With RPBE, we obtain for C substituting for Si at the Σ5 (210)[001] symmetric tilt grain boundary in fluorite NiSi<sub>2</sub> (areal solute density 1/1.30 nm⁻²) (remark: not checked against measurements; the solute relaxes over 1 Å off that site) a min E<sub>seg</sub> vs. substitutional solute in bulk NiSi<sub>2</sub> (E<sub>seg</sub> < 0: segregation favored) of -2.03 eV.